DFT results

When an O atom (bonded to 1 In, 1 Ga and 1 Zn; 3.89 Å from the defect) at an O vacancy holding one H (charge +1; as H on metal; the missing O was bonded to 2 Ga and 1 Zn; nearest metals Ga at 1.7 Å, Zn at 1.8 Å, Ga at 2.1 Å, Zn at 3.6 Å and In at 3.6 Å) in amorphous InGaZnO$_{4}$ generated with a cooling rate of 3 K/ps is calculated with HSE06 on r2SCAN geometries (remark: such values missed their lab check; a learned potential made the glass; includes a lasting rearrangement of the glass), the quadrupole coupling C_Q of ¹⁷O is 5.13 MHz. When an O atom (bonded to 4 In at 2.12 to 2.24 Å) in amorphous ternary oxide containing indium and zinc in a mole ratio of 2 to 1 (non-defective cell, melt-quench realization 2) is calculated with r2SCAN with semicore states (remark: such values missed their lab check; a learned potential made the glass), the quadrupole coupling C_Q of ¹⁷O is -1.83 MHz. When an O atom (of a hydroxyl; neighbours In at 2.09 Å (which has 5 O), In at 2.40 Å (4 O), In at 2.49 Å (6 O); H at 0.982 Å; 0.98 Å from the defect) at interstitial H (charge -1; as a hydroxyl; nearest metals In at 2.7 Å, In at 2.8 Å, In at 2.9 Å, In at 3.0 Å and In at 3.1 Å) in amorphous In$_{2}$O$_{3}$ is calculated with HSE06 on r2SCAN geometries (remark: such values missed their lab check; a learned potential made the glass; it may ionize in a larger cell; metals trap two of the electrons, and in HSE06 such forms are almost never as stable as charge +1; the sign means little, as η is near 1), the quadrupole coupling C_Q of ¹⁷O is -4.82 MHz and the field-gradient asymmetry η is 0.92. We ran HSE06 on r2SCAN geometries on an O atom (bonded to 3 In; 3.56 Å from the defect) at an O vacancy holding one H (charge -1; as H on metal; the missing O was bonded to 3 In and 1 Zn; nearest metals In at 1.7 Å, In at 2.0 Å, In at 2.3 Å, In at 3.5 Å and In at 3.9 Å) in amorphous In-Ga-Zn-O (In:Ga:Zn = 10:1:1) (remark: such values missed their lab check; a learned potential made the glass; it may ionize in a larger cell; metals trap two of the electrons, and in HSE06 such forms are almost never as stable as charge +1) and found that its quadrupole coupling C_Q of ¹⁷O is -5.31 MHz. When an O atom (bonded to 3 Ga; 3.03 Å from the defect) at an O vacancy (charge 0; the missing O was bonded to 3 Ga; nearest metals Ga at 1.6 Å, Ga at 1.6 Å, Ga at 1.9 Å, Ga at 3.4 Å and Ga at 3.5 Å) in amorphous Ga$_{2}$O$_{3}$ is calculated with r²SCAN (remark: such values missed their lab check; a learned potential made the glass), the quadrupole coupling C_Q of ¹⁷O is 5.00 MHz and the field-gradient asymmetry η is 0.56. When an O atom (bonded to 1 In and 2 Ga; 3.14 Å from the defect) at interstitial H (charge -1; as H on metal; nearest metals Ga at 1.6 Å, Ga at 2.5 Å, Ga at 2.5 Å, In at 2.9 Å and Ga at 3.2 Å) in amorphous ternary oxide containing indium and gallium in a mole ratio of 1 to 1 is calculated with HSE06 on r2SCAN geometries (remark: such values missed their lab check; a learned potential made the glass; usually not the lowest form at this charge), the quadrupole coupling C_Q of ¹⁷O is 6.27 MHz. We ran HSE06 on r2SCAN geometries on an O atom (bonded to 1 In, 1 Ga and 1 Zn; 3.77 Å from the defect) at an O vacancy holding one H (charge +1; as H on metal; the missing O was bonded to 2 In and 1 Zn; nearest metals In at 1.9 Å, Zn at 2.3 Å, In at 2.6 Å, Ga at 2.9 Å and Ga at 3.3 Å) in amorphous In-Ga-Zn-O (In:Ga:Zn = 3:2:1) (remark: such values missed their lab check; a learned potential made the glass; includes a lasting rearrangement of the glass) and found that its quadrupole coupling C_Q of ¹⁷O is -3.85 MHz. When an O atom (bonded to 2 In and 2 Zn; 2.73 Å from the defect) at interstitial H (charge -1; as H on metal; nearest metals Zn at 1.7 Å, In at 1.8 Å, Zn at 2.7 Å, Zn at 2.8 Å and Zn at 2.8 Å) in amorphous ternary oxide containing indium and zinc in a mole ratio of 1 to 1 is calculated with LAK on r2SCAN geometries (remark: such values missed their lab check; a learned potential made the glass; usually not the lowest form at this charge), the quadrupole coupling C_Q of ¹⁷O is 2.80 MHz. We ran HSE06 on r2SCAN geometries on an O atom (bonded to 3 In and 1 Ga; 3.92 Å from the defect) at interstitial H (charge +1; as a hydroxyl; nearest metals Zn at 2.4 Å, Zn at 2.4 Å, In at 2.7 Å, In at 3.4 Å and Ga at 3.5 Å) in amorphous In-Ga-Zn-O (In:Ga:Zn = 2:2:1) (remark: such values missed their lab check; a learned potential made the glass) and found that its quadrupole coupling C_Q of ¹⁷O is 2.22 MHz. We ran HSE06 on r2SCAN geometries on an O atom (bonded to 2 Ga and 1 Zn; 3.29 Å from the defect) at interstitial H (charge +1; as a hydroxyl; nearest metals Zn at 2.4 Å, Zn at 2.5 Å, Ga at 2.6 Å, Zn at 2.7 Å and In at 2.7 Å) in amorphous In-Ga-Zn-O (In:Ga:Zn = 1:3:2) (remark: such values missed their lab check; a learned potential made the glass; the sign means little, as η is near 1) and found that its quadrupole coupling C_Q of ¹⁷O is -5.25 MHz. When an O atom (bonded to 3 In and 1 Ga; 2.64 Å from the defect) at interstitial H (charge -1; as a hydroxyl; nearest metals Zn at 2.3 Å, Ga at 2.5 Å, In at 2.5 Å, Zn at 2.7 Å and Ga at 2.8 Å) in amorphous In-Ga-Zn-O (In:Ga:Zn = 4:1:1) is calculated with r²SCAN (remark: such values missed their lab check; a learned potential made the glass; it may ionize in a larger cell; metals trap two of the electrons, and in HSE06 such forms are almost never as stable as charge +1), the quadrupole coupling C_Q of ¹⁷O is -2.77 MHz and the field-gradient asymmetry η is 0.37. When an O atom (bonded to 4 Zn; 3.99 Å from the defect) at interstitial H (charge +1; as a hydroxyl; nearest metals Zn at 2.3 Å, Zn at 2.3 Å, Zn at 2.5 Å, Zn at 2.5 Å and In at 2.6 Å) in amorphous In-Zn oxide (In:Zn = 1:3) is calculated with r²SCAN (remark: such values missed their lab check; a learned potential made the glass), the quadrupole coupling C_Q of ¹⁷O is 3.14 MHz and the field-gradient asymmetry η is 0.36. We ran LAK on r2SCAN geometries on an O atom (bonded to 3 In and 1 Ga; 2.60 Å from the defect) at an O vacancy (charge 0; the missing O was bonded to 2 In and 1 Zn; nearest metals In at 2.0 Å, Zn at 2.1 Å, In at 2.6 Å, In at 2.7 Å and Ga at 3.4 Å) in amorphous In-Ga-Zn-O (In:Ga:Zn = 3:1:1) (remark: such values missed their lab check; a learned potential made the glass; it may ionize in a larger cell) and found that its quadrupole coupling C_Q of ¹⁷O is 2.70 MHz. We ran HSE06 on r2SCAN geometries on an O atom (neighbours Ga at 1.90 Å (which has 4 O), Ga at 1.93 Å (4 O), Ga at 1.98 Å (4 O); 3.88 Å from the defect) at an O vacancy (charge +2; the missing O was bonded to 3 Ga; nearest metals Ga at 2.0 Å, Ga at 2.1 Å, Ga at 2.5 Å, In at 3.0 Å and Ga at 3.3 Å) in amorphous ternary oxide containing indium and gallium in a mole ratio of 1 to 5 (remark: such values missed their lab check; a learned potential made the glass) and found that its quadrupole coupling C_Q of ¹⁷O is 2.96 MHz and its field-gradient asymmetry η is 0.63. When an O atom (bonded to 3 In and 1 Ga; 3.35 Å from the defect) at an O vacancy (charge +2; the missing O was bonded to 3 In and 1 Zn; nearest metals In at 2.4 Å, In at 2.4 Å, In at 2.4 Å, Zn at 2.9 Å and In at 3.2 Å) in amorphous In-Ga-Zn oxide (In:Ga:Zn = 3:1:2) is calculated with LAK on r2SCAN geometries (remark: such values missed their lab check; a learned potential made the glass), the quadrupole coupling C_Q of ¹⁷O is -1.54 MHz. We ran r²SCAN on an O atom (bonded to 3 In and 1 Zn; 2.89 Å from the defect) at an O vacancy holding one H (charge -1; as H on metal; the missing O was bonded to 2 In and 2 Zn; nearest metals In at 2.2 Å, In at 2.2 Å, Zn at 2.5 Å, Zn at 2.9 Å and Zn at 3.0 Å) in amorphous In-Ga-Zn-O (In:Ga:Zn = 2:1:2) (remark: such values missed their lab check; a learned potential made the glass; it may ionize in a larger cell; metals trap two of the electrons, and in HSE06 such forms are almost never as stable as charge +1; includes a lasting rearrangement of the glass) and found that its quadrupole coupling C_Q of ¹⁷O is -3.12 MHz and its field-gradient asymmetry η is 0.66. We ran LAK on r2SCAN geometries on an O atom (bonded to 4 In at 2.04 to 2.35 Å) in amorphous In-Ga-Zn-O (In:Ga:Zn = 2:1:1) (non-defective cell, melt-quench realization 6) (remark: such values missed their lab check; a learned potential made the glass) and found that its quadrupole coupling C_Q of ¹⁷O is -2.21 MHz. We ran r2SCAN with semicore states on an O atom (bonded to 4 In at 2.19 to 2.28 Å) in amorphous In-Ga-Zn-O (In:Ga:Zn = 4:2:3) (non-defective cell, melt-quench realization 4) (remark: such values missed their lab check; a learned potential made the glass) and found that its quadrupole coupling C_Q of ¹⁷O is -2.39 MHz. When an O atom (bonded to 1 In, 1 Ga and 2 Zn; to 1 Ga and 2 Zn without the defect; 2.83 Å from the defect) at an O vacancy (charge +2; the missing O was bonded to 1 In, 1 Ga and 2 Zn; nearest metals Zn at 2.1 Å, Zn at 2.1 Å, In at 2.4 Å, Ga at 2.6 Å and In at 3.0 Å) in amorphous In-Ga-Zn-O (In:Ga:Zn = 2:1:3) is calculated with HSE06 on r2SCAN geometries (remark: such values missed their lab check; a learned potential made the glass), the quadrupole coupling C_Q of ¹⁷O is -2.28 MHz. When an O atom (bonded to 3 In and 1 Zn at 2.02 to 2.19 Å) in amorphous In-Ga-Zn-O (In:Ga:Zn = 1:2:1) (non-defective cell, melt-quench realization 4) is calculated with r2SCAN with semicore states (remark: such values missed their lab check; a learned potential made the glass), the quadrupole coupling C_Q of ¹⁷O is -2.11 MHz. We ran r²SCAN on an O atom (bonded to 1 Ga and 3 Zn; to 1 Ga and 2 Zn without the defect; 3.54 Å from the defect) at interstitial H (charge -1; as a hydroxyl; nearest metals Ga at 2.4 Å, Zn at 2.5 Å, Zn at 2.5 Å, Zn at 2.6 Å and Zn at 3.0 Å) in amorphous ternary oxide containing gallium and zinc in a mole ratio of 1 to 5 (remark: such values missed their lab check; a learned potential made the glass; it may ionize in a larger cell; metals trap two of the electrons, and in HSE06 such forms are almost never as stable as charge +1; includes a lasting rearrangement of the glass) and found that its quadrupole coupling C_Q of ¹⁷O is 1.77 MHz and its field-gradient asymmetry η is 0.50. We ran r²SCAN on an O atom (bonded to 2 In and 2 Zn; 3.09 Å from the defect) at interstitial H (charge -1; as H on metal; nearest metals In at 1.8 Å, Ga at 2.4 Å, Zn at 2.6 Å, Zn at 2.7 Å and Ga at 3.3 Å) in amorphous In-Ga-Zn-O (In:Ga:Zn = 1:1:4) (remark: such values missed their lab check; a learned potential made the glass; usually not the lowest form at this charge) and found that its quadrupole coupling C_Q of ¹⁷O is -2.14 MHz and its field-gradient asymmetry η is 0.49. We ran r2SCAN with semicore states on an O atom (bonded to 4 In at 2.10 to 2.26 Å) in amorphous ternary oxide containing indium and gallium in a mole ratio of 3 to 1 (non-defective cell, melt-quench realization 3) (remark: such values missed their lab check; a learned potential made the glass) and found that its quadrupole coupling C_Q of ¹⁷O is -1.57 MHz. We ran r²SCAN on an O atom (bonded to 1 In, 1 Ga and 1 Zn; to 1 In, 1 Ga and 2 Zn without the defect; 2.84 Å from the defect) at an O vacancy (charge +2; the missing O was bonded to 1 In and 3 Zn; nearest metals In at 2.1 Å, Zn at 2.3 Å, Zn at 2.5 Å, Zn at 2.8 Å and Ga at 3.4 Å) in amorphous In-Ga-Zn oxide (In:Ga:Zn = 1:1:2) (remark: such values missed their lab check; a learned potential made the glass) and found that its quadrupole coupling C_Q of ¹⁷O is 5.80 MHz and its field-gradient asymmetry η is 0.19. When an O atom (bonded to 3 Ga; 3.72 Å from the defect) at an O vacancy holding two H (charge 0; as two H on metals; the missing O was bonded to 1 In and 2 Ga; nearest metals Ga at 1.9 Å, In at 2.4 Å, In at 3.1 Å, Ga at 3.3 Å and Ga at 3.4 Å) in amorphous In-Ga oxide (In:Ga = 1:2) is calculated with HSE06 on r2SCAN geometries (remark: such values missed their lab check; a learned potential made the glass; includes a lasting rearrangement of the glass), the quadrupole coupling C_Q of ¹⁷O is 4.58 MHz.